Computed values

We ran r²SCAN on Na₃O(NO₂) [Amm2] and found that its magnetic moment per atom is 0.00 Bohr magnetons per atom.
We ran r²SCAN+D4 on C₂H₄O₃Se [P1̄] and found that its calculated VBM–CBM gap is 3.98 eV.